Q: What does PET-MAD-S 1.6 (machine-learned potential) give for monoclinic Mo3Al8 (C2/m)?
A: The volume is 14.9 Å³ per atom.